First-principles data

We ran r2SCAN on a (100) slab of orthorhombic Cu2GeSe3 (copper germanium selenide) (space group Cmc2_1) (thickness t = 11.7 Å) and found that its surface energy γ is 0.3 J/m^2.
When the neutral germanium vacancy (V_Ge) (4-fold site) in tetragonal AlIr4Sr2Ge3 (space group P-4m2) (calculated in a cell of 30 atoms) is calculated with HSE03, the electronic density of states near the Fermi level (within about 0.4 eV) is 0.332 states/eV per atom.
When Ag4CuAl3 (space group P2/m) is calculated with MACE-MPA-0 (machine-learned potential), the lowest q = 0 optical phonon frequency ν_opt (minus sign if imaginary) is 41.09 cm^-1.
We ran HSE06 on neutral hydrogen in an interstitial position (H_i) in triclinic Al4Zn4Ag3 (space group P-1) (supercell size: 33 atoms, reference: pure elements) (remark: doubtful: it includes the strain energy of another functional's geometry) and found that its formation energy E_f is 0.7 eV.
When a molybdenum-for-indium substitution (Mo_In) in zinc-blende indium phosphide (1 out of 16) is calculated with HSE06, the calculated largest eigenvalue gap in the neighborhood of the Fermi level is 0.632 eV and the calculated HOMO-LUMO gap is 0.342 eV. Experiment gives undoped InP (sphalerite, F-43m) a band gap of 1.35 eV (at Γ).
We ran HSE06 on a neutral tungsten self-interstitial (W_i) in hexagonal W3NbS6Se2 (space group P-6m2) (calculated in a cell of 36 atoms) and found that its electronic density of states near the Fermi level (within about 0.4 eV) is 0.144 states/eV per atom.
When tetragonal ZnPt5Ta4 (space group P4/mmm) is calculated with PET-OMat-S (machine-learned potential), the lowest q = 0 optical phonon frequency ν_opt (minus sign if imaginary) is 38.31 cm^-1.
We ran TM on the (111) surface of PdIn2 (space group Fm-3m) (18.3 Å film) (remark: doubtful) and found that its electronic density of states near the Fermi level (within about 0.2 eV) is 0.424 states/eV per atom.
We ran PBEsol on Pb substituting for Ge in Co5Ge3 (space group P63/mcm) (1 in 12) and found that its substitution energy is 2.6 eV.
We ran HSEsol on a neutral Nb interstitial in Nb2VWC3 (space group R3m) (28-atom cell) (remark: doubtful: a label or description may not fit the structure that was computed) and found that its electronic density of states near the Fermi level (within about 0.4 eV) is 0.336 states/eV per atom.
We ran SevenNet-0 (machine-learned potential) on monoclinic Nb2LaO6 (space group C2/m) and found that its mean atomic volume is 15 Å3/atom.
We ran RS-DDH on a palladium-for-germanium substitution (Pd_Ge) in monoclinic TiZr2GeO8 (space group P2) (1 out of 4) and found that its calculated largest eigenvalue gap in the neighborhood of the Fermi level is 4.073 eV and its calculated HOMO-LUMO gap is 4.073 eV.